Simulation summary

- V_O near the a-Al2O3/β-Ga2O3(-201) interface, d = 1.0 Å from interface 2 into a-Al2O3, local coordination 3 × Al: TASK (remark: one site in one model; a lower structure may be missing; the same calculation in HSE06 missed its lab check) (+2/0) charge transition level above the VBM of β-Ga2O3 3.98 eV
- V_O near the a-SiO2/β-Ga2O3(-201) interface, d = 1.4 Å from interface 1 into a-SiO2, local coordination 2 × Si: r2SCAN meta-GGA (remark: one site in one model; a metastable level in HSE06; the same calculation in HSE06 missed its lab check) (+1/0) charge transition level above the VBM of β-Ga2O3 1.76 eV